Calculated properties

* antimonselite (antimony triselenide), zirconium on the antimony site (ZrSb), on the 4c site with 5 Se neighbours at a mean 2.84 Å: r2SCAN+rVV10 Bader charge on Zr for defect charge state q = +1 2.02 e, Bader charge on Zr for defect charge state q = -1 2.00 e